Simulation summary

- bare CoSi2(111), ending in a Si-Co-Si trilayer, surface Co atom (bonded to 7 Si, and to Zr of the adsorbate; 0.6 Å below the adsorbate-free surface's top heavy atom; one of 3 alike) beside intact adsorbed Zr(NEtMe)4, coverage 0.91 per nm²: RPBE ΔSCF on r²SCAN+rVV10 geometries (remark: its lab check passed, but had no case like this) Co 2p3/2 binding energy shift relative to the substrate peak -0.16 eV
- Co(0001) (clean surface), surface Co atom (bonded to 9 Co, and to Cl and Mo of the adsorbate; 0.2 Å above the adsorbate-free surface's top heavy atom) beside the adsorbed product of the step MoO2Cl2 → MoOCl2* + O*, adsorbate coverage of 1.19 per nm²: RPBE ΔSCF on r²SCAN+rVV10 geometries (remark: its lab check passed, but had no case like this; the product may have lower forms; about the mean of a spin-split line) Co 2p3/2 binding energy shift relative to the substrate peak -0.14 eV